DFT results

| Formula | Symmetry | Theory | Remark | Enthalpy of mixing ΔH_mix from the I4mm end members Pb4MgS3Se2 and Pb4MgTe3Se2 [meV/atom] |
|---|---|---|---|---|
| Pb8Mg2Te5SSe4 | Amm2 | HSE06 | doubtful: the cell and its end members may not have kept one structure | 19.03 |